Computed values

Formula; Space group; Case; Theory; Result
Mo16N21; P-62m; -; r2SCAN meta-GGA; formation energy -0.52 eV/atom
CdF2·2H2O; C2221; -; r2SCAN+D4; "shear modulus G 19 GPa; Young's modulus E 50 GPa"
indium aluminum nitride In3AlN4; #31; -; r2SCAN meta-GGA; r2SCAN electronic dielectric constant 6.52
Hf4Ni3Pd9 intermetallic; #187; -; r2SCAN meta-GGA; average volume per atom 15.1 A^3/atom
gallium vanadium iodide GaVI3; #161; -; HSE06 hybrid DFT; computed bandgap 2.57 eV
Rb2Li2SeS; #99; (001)-oriented surface; HSE06, as a correction to r2SCAN+rVV10; "IP (HSE06) 2.87 eV; EA (HSE06) -0.74 eV"
Cs2Al4SiP6; #115; -; HSE06 hybrid DFT; computed smallest direct band-gap energy Eg,dir 0.79 eV
indium tungsten oxide In2W2O7; #14; -; r2SCAN+U+rVV10; formation energy -1.85 eV/atom